Calculated properties

Within WC, the point defect La_{Sr} (site 1 of 2) in CoFe2O9Sr3 [P-3m1] (site fraction 1/9) (remark: doubtful: it includes the strain energy of another functional's geometry) is found to have a substitutional energy of -2.69 eV.
Within HSE, Zn substituting for Cu in TiCu2Ga [Fm-3m] (1 in 16) (remark: doubtful: it includes the strain energy of another functional's geometry) is found to have a substitutional energy of 0.55 eV.
The point defect S_{O} in Cu3O12Ru4 [Im-3] (site fraction 1/24) was studied in r2SCAN+D3(BJ)-ATM (remark: doubtful: it includes the strain energy of another functional's geometry), where its substitutional energy equals 2.51 eV.
Within MS0, the point defect Ti_{In} in Al4As3InP2 [I-4m2] (site fraction 1/5) (remark: doubtful: it includes the strain energy of another functional's geometry) is found to have a substitutional energy of -0.30 eV.
Within r²SCAN, the point defect Zn_{Cu} in CuRb2Se4Ta [P-1] (site fraction 1/4) is found to have a substitutional energy of 0.96 eV.
Within r2SCAN+rVV10, Pd substituting for Ni (site 1 of 2) in PtNi2Cu3Al6 [P4mm] (1 in 8) is found to have a substitutional energy of -0.31 eV.
Within r2SCAN+D3(BJ)-ATM+SOC, the point defect Cd_{Ag} (9-fold site) in alpha-AgMgSb (site fraction 1/8) (remark: doubtful: it includes the strain energy of another functional's geometry) is found to have a substitutional energy of 0.77 eV.
The point defect Fe_{Si} in Ag2S3Si [Cmc21] (site fraction 1/6) was studied in GGA-PBEsol, where its substitutional energy equals 1.54 eV.
The point defect Bi_{S} (site 7 of 7) in S7SeSnW3 [P3m1] (site fraction 1/21) was studied in rev-vdW-DF2 (remark: doubtful: it includes the strain energy of another functional's geometry), where its substitutional energy equals 3.06 eV.
Within DFT-LDA, Br substituting for N in RuN2 [Pnnm] (1 in 16) (remark: doubtful: it includes the strain energy of another functional's geometry) is found to have a substitutional energy of 3.05 eV.
The point defect P_{O} (site 4 of 4) in GeO8Sn3 [Pmmm] (site fraction 1/16) was studied in LAK (remark: doubtful: it includes the strain energy of another functional's geometry), where its substitutional energy equals 7.13 eV.
The point defect Ta_{V} in Nb6PdV [I4/mmm] (site fraction 1/4) was studied in mBEEF (remark: doubtful: it includes the strain energy of another functional's geometry), where its substitutional energy equals -0.16 eV.
Mn substituting for Cu (site 1 of 2) in Cu3PS4 [Pmn21] (1 in 12) was studied in mBEEF (remark: doubtful: it includes the strain energy of another functional's geometry), where its substitutional energy equals 0.17 eV.
The point defect Ge_{P} (next to 3 B and 1 Ga) in B2GaP2Sb [P3m1] (site fraction 1/8) was studied in PET-OMat-S (machine-learned potential), where its substitutional energy equals 0.26 eV.
Within r²SCAN, the point defect Hg_{Al} (site 1 of 3) in Al5W [P6322] (site fraction 1/30) is found to have a substitutional energy of 2.02 eV.
Within r2SCAN+SOC, the point defect Li_{Ag} (13-fold site) in Ag2Al4Cu3Ti [Cm] (site fraction 1/6) (remark: doubtful: it includes the strain energy of another functional's geometry) is found to have a substitutional energy of -0.36 eV.
The point defect Ti_{Y} in Sb2SiY4 [I-42d] (site fraction 1/16) was studied in HSE, where its substitutional energy equals 0.98 eV.
Within revTPSS, the point defect I_{Te} in MgPtTe [F-43m] (site fraction 1/8) (remark: doubtful: it includes the strain energy of another functional's geometry) is found to have a substitutional energy of 1.59 eV.
Ge substituting for Al in AgAlSSe [I212121] (1 in 8) was studied in MACE-MPA-0 (machine-learned potential), where its substitutional energy equals 2.37 eV.
Within PET-OMAD-S (machine-learned potential), the point defect Al_{Zn} in Rh2Zn [I4/mmm] (site fraction 1/9) is found to have a substitutional energy of -1.16 eV.
Ta substituting for Zn in ZnTe [F-43m] (1 in 16) was studied in rMS-RPBEl (remark: doubtful: it includes the strain energy of another functional's geometry), where its substitutional energy equals 3.59 eV.
The point defect Rh_{Au} in Au [Im-3m] (site fraction 1/32) was studied in r2SCAN-L, where its substitutional energy equals 0.58 eV.
The point defect In_{Nb} in Li2NbO3 [C2/m] (site fraction 1/6) was studied in HSE, where its substitutional energy equals 2.97 eV.
Within vdW-DF3-opt1, the point defect Ag_{Pd} in Mg4Pd3 [R-3] (site fraction 1/12) (remark: doubtful: it includes the strain energy of another functional's geometry) is found to have a substitutional energy of 0.95 eV.
Mg substituting for Si in ZrSiO4 [I41/amd] (1 in 6) was studied in SCAN (remark: doubtful: it includes the strain energy of another functional's geometry), where its substitutional energy equals 7.68 eV.
The point defect Pd_{In} in hexagonal InO3Y [P63cm] (site fraction 1/6) was studied in GGA-PBEsol, where its substitutional energy equals 4.06 eV.
Within r2SCAN+rVV10, the point defect Cu_{Hf} (13-fold site) in Hf3Te2 [I4/mmm] (site fraction 1/15) is found to have a substitutional energy of 1.68 eV.
The point defect Pb_{Al} in AlAs2Ga2P [C2] (site fraction 1/6) was studied in PET-MAD-S 1.6 (machine-learned potential), where its substitutional energy equals 2.01 eV.
Bi substituting for Sb (site 1 of 2) in Zr2TiNi4Sb4 [I-42m] (1 in 12) was studied in r²SCAN, where its substitutional energy equals 0.79 eV.
Within r²SCAN, the point defect Ba_{Sr} (site 3 of 3) in CaFe4O12Sr3 [Amm2] (site fraction 1/6) (remark: doubtful: it includes the strain energy of another functional's geometry) is found to have a substitutional energy of 0.55 eV.
The point defect Br_{S} (site 3 of 3) in AlLa3S7Ti [P63] (site fraction 1/14) was studied in r²SCAN, where its substitutional energy equals 0.59 eV.
Cd substituting for In in Ba5InSi2 [Fmmm] (1 in 4) was studied in PET-MAD-S 1.6 (machine-learned potential), where its substitutional energy equals 0.62 eV.